Simulation summary

| compound | symmetry | system | theory | remark | A_iso(²⁹Si) [MHz] | silicon-29 dipolar hyperfine coupling constant (A∥ − A_iso)/2 [MHz] |
|---|---|---|---|---|---|---|
| diamond cubic Si | Fd-3m | Fe on Si's site, charge -1, spin 5/2, about Td symmetry, nucleus: Si with 4 Si at 2.35 to 2.36 Å, 7.7 Å from the atom with the most spin, mean of 12 alike | DFT-HSE06 | the isotropic part lacks core polarization | -0.97 | -0.20 |
| 4H-SiC | - | W_i, 4H polytype, charge +1, spin 1/2, about C3v symmetry, nucleus: Si with 4 C at 1.86 to 1.89 Å, 4.93 Å from the atom with the most spin, mean of 3 alike | DFT-HSE06 | the isotropic part lacks core polarization | -6.04 | -0.37 |